GFN1-xTB (tight binding) run on orthorhombic Ga2In2N3As (space group Pmm2), +3.6% biaxial strain in the (010) plane finished: atomic volume = 17.7 Å³/atom
DFT-HSE06 run on Ba4Se3Te (space group Pmmm) finished: atomic volume = 38.3 Å³/atom